We ran hybrid DFT (HSE06) on a slab cut parallel to the (010) plane of ScInN₂ (thickness t ≈ 9 Å) and found that its ionization potential (IP) is 4.65 eV. When the (11-20) surface of In2Al3P4As (R3m) (6.0 Å film) is calculated with DFT (PBEsol), the γ_surf is 0.84 J/m^2. We ran PET-OMat-S+D3(BJ) (machine-learned potential) on a sheet of Bi2Te3 (R-3m) (1 layer) and found that its cleavage energy is 0.40 J/m^2. When a KCaCO₃F(112̄0) slab (P6̄m2) (12.9 Å thick) is calculated with DFT (PBE), the ionization potential (IP) is 5.70 eV.